First-principles data

When the coincidence interface of Mo(110) with N-terminated WC-type TaN(0001) (matched at 15:14 surface cells, rotated by 0.4°, TaN strained by 1.4% and -0.7%) is calculated with r2SCAN (remark: this method missed its lab check; an idealized interface; its electronic or magnetic state is unsure; the parted face is only metastable), the work of adhesion of the interface is 5.22 J/m² and the W_sep (each side retains its interfacial atoms) is 5.68 J/m².